Computed values

(111) cubic Laves phase Ir2Y surface, terminated by half a plane of Ir, with Y beneath; DFT (r2SCAN); tensile surface stress averaged over directions 3.3 N/m
(0001) Zn2Cu2Eu3P4 surface (P-3m1), Zn-terminated, with P beneath; DFT (r2SCAN); tensile surface stress averaged over directions 0.9 N/m